Computed values

r²SCAN+rVV10 predicts that wurtzite GaN with 8.33% B on the cation sublattice ((0001) film, -3% biaxial strain, Ga44B4N48 SQS cell, homogeneous polarization switching via the h-BN-like structure) (remark: not checked against measurements) has a polarisation switching barrier of 567.5 meV per formula unit and a ΔE(reversed − initial), same dopant site occupancy of -0.2 meV per formula unit. HSE06 on r²SCAN+rVV10 geometries gives Zn-doped polar orthorhombic Hf0.5Zr0.5O2 (Pca2₁) with Zn on 6.25% of cation sites and charge-compensating vacancies on 3.12% of O sites (σ = 0, Hf15Zr15Zn2O62 SQS (one configuration), homogeneous P reversal through P4_2/nmc) (remark: not checked against measurements) a polarisation switching barrier of 36.8 meV per formula unit. LDA gives Co-doped polar orthorhombic HfO2 (Pca2₁) with Co on 6.25% of cation sites and charge-compensating vacancies on 3.12% of O sites (stress-free boundary conditions, one quasirandom Hf30Co2O62 simulation cell, whole-cell polarization switching that swaps polar and spacer layers) (remark: not checked against measurements) a polarisation switching barrier of 69.0 meV per formula unit, a ΔE(reversed − initial), same dopant site occupancy of 43.6 meV per formula unit and a Ps = ΔP/2 along the c axis of 51.0 μC/cm². LDA predicts that Sc- and Ta-codoped o-ZrO2 (Pca2₁), Sc at 6.25% and Ta at 6.25% of the cation sublattice (0 GPa, one Zr28Sc2Ta2O64 quasirandom supercell, spatially uniform +P to −P switching, cross-plane oxygen motion through Pbcm) (remark: not checked against measurements) has a polarisation switching barrier of 128.0 meV per formula unit, a ΔE(reversed − initial), same dopant site occupancy of 0.2 meV per formula unit and a Ps = ΔP/2 along the c axis of 66.5 μC/cm². LDA gives polar orthorhombic (Pca21) HfO2 with Si on 6.25% of the cation sites ((001) film at -2% biaxial strain, one quasi-random Hf30Si2O64 cell, lowest unconstrained path found for polarization reversal in 32 formula units) (remark: not checked against measurements; the saddle is unconfirmed) a polarisation switching barrier of 14.5 meV per formula unit. r2SCAN predicts that polar orthorhombic (Pca21) Hf0.5Zr0.5O2 with Ce on 6.25% of the cation sites (stress-free, one quasi-random Hf15Zr15Ce2O64 cell, uniform polarization reversal with the polar and spacer layers swapping roles) (remark: not checked against measurements; another path to the same state is lower) has a polarisation switching barrier of 62.7 meV per formula unit. PBEsol predicts that cerium-doped ZrO2 in the polar Pca2_1 phase, Ce on 6.25% of cation sites ((111) film with εxx = εyy = +2% in the film plane, one Zr30Ce2O64 SQS supercell, homogeneous reversal via space group Pbcm, O atoms traversing the cation planes) (remark: not checked against measurements) has a polarisation switching barrier of 149.0 meV per formula unit, a ΔE(reversed − initial), same dopant site occupancy of -5.5 meV per formula unit and a Ps = ΔP/2 along the c axis of 72.3 μC/cm². LDA gives Sc-doped polar orthorhombic Hf0.5Zr0.5O2 (Pca2₁) with Sc on 6.25% of cation sites and charge-compensating vacancies on 1.56% of O sites (0 GPa, one Hf15Zr15Sc2O63 quasirandom supercell, spatially uniform +P to −P switching, cross-plane oxygen motion through Pbcm) (remark: not checked against measurements) a polarisation switching barrier of 148.0 meV per formula unit, a ΔE(reversed − initial), same dopant site occupancy of 2.3 meV per formula unit and a Ps = ΔP/2 along the c axis of 66.6 μC/cm².